DFT results

- Q³ α-cristobalite SiO2(101) surface (4.9 SiOH nm⁻²), band of the symmetric C-H stretch of CH3 bonded to Si (3 modes per cell) at the reacting site before the step O-SiMe3* + GaMe3 → O-GaMe2* + SiMe4 (earlier: SiMe3(NMe2) binds at O-H and loses NMe2 as HNMe2), cell area 1.6 nm²: PBEsol (remark: such values missed their lab check in r2SCAN+rVV10) intensity-weighted average harmonic wavenumber 2945 cm^-1